| formula | space group | functional | elastic shear modulus [GPa] | Young's modulus [GPa] |
|---|---|---|---|---|
| Cs3In2B4N4 | P3m1 | r2SCAN+rVV10 | 19 | 46 |
| CuScGaO4 | No. 10 | DFT (r2SCAN) | 60 | 161 |
| W5TcAs12 | P1 | DFT (r2SCAN) | 91 | 229 |
| CaBi4O9 | No. 13 | DFT (r2SCAN) | 42 | 108 |